First-principles data

According to a learned potential, on a structure that the potential relaxed and DFT didn't, Rh2LiAs in Fm-3m, no. 225 has a V_MLIP (MLIP-relaxed geometry, not DFT-relaxed) of 12.51 A^3/atom, a MLFF formation energy E_form of the MLFF-optimised structure without DFT re-optimisation of -0.582 eV atom⁻¹ and a MLP-predicted formation energy with respect to competing phases for a structure relaxed by the MLP only, without DFT of -58 meV atom⁻¹.
At the a learned potential, on a structure that the potential relaxed and DFT didn't level, NiGeBr in P4/nmm, no. 129 shows a V_MLIP (MLIP-relaxed geometry, not DFT-relaxed) of 21.97 A^3/atom, a MLFF formation energy E_form of the MLFF-optimised structure without DFT re-optimisation of -0.235 eV atom⁻¹ and a MLP-predicted formation energy with respect to competing phases for a structure relaxed by the MLP only, without DFT of 266 meV atom⁻¹.
According to a learned potential, on a structure that the potential relaxed and DFT didn't, ZnRu2V2Ge4As4 in Cmce, no. 64 has a V_MLIP (MLIP-relaxed geometry, not DFT-relaxed) of 16.49 A^3/atom, a MLFF formation energy E_form of the MLFF-optimised structure without DFT re-optimisation of 0.003 eV atom⁻¹ and a MLP-predicted formation energy with respect to competing phases for a structure relaxed by the MLP only, without DFT of 400 meV atom⁻¹.
At the a learned potential, on a structure that the potential relaxed and DFT didn't level, Au2Ca2Na in P4/mbm, no. 127 shows a V_MLIP (MLIP-relaxed geometry, not DFT-relaxed) of 25.49 A^3/atom, a MLFF formation energy E_form of the MLFF-optimised structure without DFT re-optimisation of -0.536 eV atom⁻¹ and a MLP-predicted formation energy with respect to competing phases for a structure relaxed by the MLP only, without DFT of 37 meV atom⁻¹.
At the a learned potential, on a structure that the potential relaxed and DFT didn't level, CrGeSe in Pmn21, no. 31 shows a V_MLIP (MLIP-relaxed geometry, not DFT-relaxed) of 18.05 A^3/atom, a MLFF formation energy E_form of the MLFF-optimised structure without DFT re-optimisation of -0.197 eV atom⁻¹ and a MLP-predicted formation energy with respect to competing phases for a structure relaxed by the MLP only, without DFT of 218 meV atom⁻¹.
According to a learned potential, on a structure that the potential relaxed and DFT didn't, LiCa4Mg7P7S in P3m1 has a V_MLIP (MLIP-relaxed geometry, not DFT-relaxed) of 20.94 A^3/atom, a MLFF formation energy E_form of the MLFF-optimised structure without DFT re-optimisation of -1.213 eV atom⁻¹ and a MLP-predicted formation energy with respect to competing phases for a structure relaxed by the MLP only, without DFT of 12 meV atom⁻¹.
At the a learned potential, on a structure that the potential relaxed and DFT didn't level, Ni2La3C3 in Imm2, no. 44 shows a V_MLIP (MLIP-relaxed geometry, not DFT-relaxed) of 18.08 A^3/atom, a MLFF formation energy E_form of the MLFF-optimised structure without DFT re-optimisation of -0.104 eV atom⁻¹ and a MLP-predicted formation energy with respect to competing phases for a structure relaxed by the MLP only, without DFT of 208 meV atom⁻¹.
At the a learned potential, on a structure that the potential relaxed and DFT didn't level, ErLi5O4 in P2/c, no. 13 shows a V_MLIP (MLIP-relaxed geometry, not DFT-relaxed) of 9.49 A^3/atom, a MLFF formation energy E_form of the MLFF-optimised structure without DFT re-optimisation of -2.524 eV atom⁻¹ and a MLP-predicted formation energy with respect to competing phases for a structure relaxed by the MLP only, without DFT of 36 meV atom⁻¹.